With rev-vdW-DF2, we obtain for the bond-breaking step that turns adsorbed AlH₃ into adsorbed AlH₂ plus hydrogen adatom on Al/Ni-terminated NiAl(110) a Al-H distance in the transition state (breaking bond) of 2.30 Å, a magnitude of the transition state's imaginary frequency (rigid slab) of 318 cm-1, a net Bader charge on the adsorbate in the transition state of 0.26 e and a zero-point correction to the forward barrier of -0.07 eV.
Calculations on hydrogen transfer to the surface (AlH(CH₃)₂* → Al(CH₃)₂* + H*) on θ-CuAl₂(001) with Al termination and an initial Cu adatom density of 21.9 nm⁻² (1.46 nm² cell) with rev-vdW-DF2 (remark: the layer has a lower arrangement that the search missed; the barrier may be too high, as the path starts above the reactants' lowest state; the surface itself rearranges; counts from the reactant's rearranged layer; the layer is metastable) yield a Al-H distance in the transition state (breaking bond) of 1.90 Å, a magnitude of the transition state's imaginary frequency (rigid slab) of 154 cm-1, a net Bader charge on the adsorbate in the transition state of 0.25 e and a zero-point correction to the forward barrier of -0.04 eV.
Calculations on the reaction AlH(acac)* → Al(acac)* + H* on Al/Co-terminated CoAl(110) (acac: acetylacetonate) with rev-vdW-DF2 yield a Al-H distance in the transition state (breaking bond) of 2.33 Å, a magnitude of the transition state's imaginary frequency (rigid slab) of 352 cm-1 and a net Bader charge on the adsorbate in the transition state of 0.72 e.